Q: What does DFT (r2SCAN) give for an In atom (bonded to 5 O; 3.93 Å from the defect) at an O vacancy (charge +2; the missing O was bonded to 1 In, 1 Ga and 1 Zn; nearest metals Ga at 1.7 Å, Zn at 2.4 Å, In at 2.9 Å, Zn at 3.1 Å and In at 3.6 Å) in amorphous InGaZnO4 (cooled at 270 K/ps) (remark: not checked against measurements; a learned potential made the glass; the structure isn't a minimum in HSE06; without the cell's charged background, about 0.2 eV higher per unit of positive charge; with the core hole its sign may differ)?
A: The In 1s binding energy shift in the initial-state approximation, relative to the In mean in the pristine film is 0.07 eV and the initial-state ΔBE(In 1s) vs. the same atom without the defect is 0.48 eV.